DFT results

| Crystal | Symmetry | Theory | Remark | Result |
|---|---|---|---|---|
| TcAgF6 | R-3 | PBEsol | - | DOS near E_F (about ±0.2 eV) 1.696 states/eV per atom |
| hexagonal zinc gallium sulfide (Zn2Ga2S5) | P63/mmc | r2SCAN+rVV10 | - | volume per atom 19 Å^3/atom |
| Cu3TlS6 | Cmmm | PBEsol | - | enthalpy of formation 0.0 eV per atom |
| Sr2AsF | R-3m | r2SCAN | doubtful: the cell is unstable against strain in DFT | elastic stiffness coefficient c11 58.64 GPa; elastic stiffness coefficient c12 38.14 GPa; elastic stiffness coefficient c13 22.39 GPa; elastic stiffness coefficient c33 32.32 GPa; elastic stiffness coefficient c44 20.78 GPa |